DFT results

1. ZnPt(CN)₄ in P4₂/mcm, (111) surface plane, outermost layer a half layer of Pt, subsurface ZnCN: r²SCAN outward relaxation of surface Pt atoms relative to the slab center -1.77 Å
2. cubic Sc2O3 in Ia-3, O vacancy: HSE06 net spin moment at charge +2 0 Bohr magnetons, net spin moment at charge +1 1 Bohr magnetons, net spin moment at charge 0 0 Bohr magnetons, net spin moment at charge -1 1 Bohr magnetons
3. full-Heusler Ni₂HfSn in Fm3̄m, (111) surface plane, outermost layer a half layer of Sn, subsurface Ni: r²SCAN specific surface energy 1.76 J m⁻²
4. Bi₂(SO₄)₃ in C2/c, neutral Vac_S defect, 8f site at (0.19, 0.41, 0.69), S-rich conditions: r²SCAN unrelaxed formation energy E_f 14.53 eV, change in total magnetization 2 Bohr magnetons
5. Ba2In2O5 in Pmm2, (010) surface, ending in half a plane of InO over O, from the bulk band edges: HSE06 ionisation energy 4.17 eV
6. α-PbO2-type GeO₂, Geᵢ defect: HSE06 (remark: further charges may be stable) (4+/3+) thermodynamic transition level above the valence band edge 3.29 eV, (4+/3+) thermodynamic transition level below the conduction band edge 0.69 eV, (+/0) thermodynamic transition level above the valence band edge 3.96 eV, (+/0) thermodynamic transition level below the conduction band edge 0.02 eV
7. c-In₂O₃, Si_In-Vac_O associate: HSE06 E_bind (energy cost of separating the pair) for (Si_In-Vac_O)••• from Si_In• + Vac_O•• 0.57 eV
8. AgHfO(PO₄) in C2/c, (111̄) surface plane, outermost layer Ag, subsurface 2 O, from the bulk band edges: HSE06 ionisation energy 7.86 eV